First-principles data

Formula; Case; measured; Theory; Electron work function [eV]
hcp metallic silver; (0001) face, 9.5 Å film; Ag (Fm-3m): work function 4.7 eV (mean of literature values); PBEsol; 4.59